Calculated properties

formula & space group & system & functional & valence band maximum below the vacuum level [eV] \\
\hline
ScLiI4 & C2/m & two-dimensional crystal, 4-layer & MS2 & 6.4 \\
ScY2N3(11-20) surface & P-3m1 & d_slab = 6.7 Å & HSE06 & 3.5 \\